Calculated properties

formula; symmetry; case; functional; theoretical band gap [eV]
Mg(BF4)2; P4/nnc; -; HSE; 10.4
HgGe2O5; C2/c, monoclinic; -; HSE; 2.6
TaTe; Pnma, orthorhombic; ISPIN = 1; r2SCAN+rVV10; 0.0
Zr6CuSn2; P-62m, hexagonal; -; r2SCAN+rVV10; 0.0
ZrTaSi; Fmmm; -; r²SCAN; 0.0
CuMg2AlS4; Pmn21, orthorhombic; -; DD-r2SCANH with spin-orbit coupling; 4.3
Sn7GeO16; Immm, orthorhombic; -; HSE; 2.8
HfTi2Ta3; P3m1, trigonal; -; r²SCAN; 0.0